Calculated properties

PBEsol+DMFT gives NiLaAs2 (P4/nmm) a theoretical band gap of 0.0 eV.
HSE06 predicts that a (100)-oriented surface of MnKTe2 (I-4m2) (film thickness 10.7 Å) has a theoretical band gap of 0.0 eV.
LDA gives Al7P4As3 (R3) a theoretical band gap of 1.4 eV.
PBEsol gives a (001)-oriented surface of beta-PbO2 (film thickness 8.5 Å) a theoretical band gap of 0.0 eV. Measurements on bulk PbO2 (β, P42/mnm) find an optical gap of 1.7 eV.